Calculated properties

Calculations on Cd3PbS2Se2 in Pm, no. 6 with PBEsol+D3(BJ) (remark: doubtful: it includes the strain energy of another functional's geometry) yield a formation energy of -0.44 eV atom⁻¹. Calculations on Ge2BiAsTe5 in P3m1, no. 156 with r2SCAN+rVV10 (remark: doubtful: it includes the strain energy of another functional's geometry) yield a formation energy of -0.07 eV atom⁻¹. With revPBE+D3(BJ), we obtain for AlBNP in R3m, no. 160 (remark: doubtful: it includes the strain energy of another functional's geometry) a formation energy of -0.79 eV atom⁻¹. With r2SCAN, we obtain for tungsten molybdenum oxide (WMoO4) in P-6m2, no. 187 (remark: doubtful: it includes the strain energy of another functional's geometry) a formation energy of -2.05 eV atom⁻¹.